{"compound": "trigonal RbHgScF6", "space_group": "No. 149", "system": "-2.4% uniaxial strain parallel to [11-20]", "method": "PET-OMat-S+D3(BJ) (machine-learned potential)", "strain energy [meV atom⁻¹]": 0.816, "longitudinal stress in uniaxial tension (+) or compression (−) [GPa]": -0.534}
{"compound": "tetragonal AgInGeSe4", "space_group": "No. 82", "method": "DFT (PBEsol)", "formation energy from the elements [eV per atom]": -0.33}
{"compound": "hexagonal Au3Ag2In", "space_group": "No. 187", "method": "rev-vdW-DF2", "atomic volume [A^3/atom]": 18.3}
{"compound": "tetragonal ordered InAs0.5P0.25Sb0.25", "space_group": "No. 82", "method": "HSE06 hybrid DFT", "calculated smallest direct gap [eV]": 0.471}
{"compound": "rhombohedral HfSe2", "space_group": "No. 166", "method": "rVV10", "atomic volume [A^3/atom]": 26.4}
{"compound": "cubic FeRhCoSi", "space_group": "No. 216", "system": "-2% uniaxial strain parallel to [001]", "method": "DFT (PBEsol)", "lowest zone-centre optic mode frequency (negative when imaginary) [cm-1]": 116.4}
{"compound": "rhombohedral InNiF6", "space_group": "No. 148", "system": "+3% uniaxial strain parallel to [0001]", "method": "PET-OMat-S (machine-learned potential)", "strain energy [meV atom⁻¹]": 2.185, "longitudinal stress in uniaxial tension (+) or compression (−) [GPa]": 1.813}
{"compound": "tetragonal BaCa2Y", "space_group": "No. 123", "method": "HSE06 hybrid DFT", "lowest zone-centre optic mode frequency (negative when imaginary) [cm-1]": 54.39}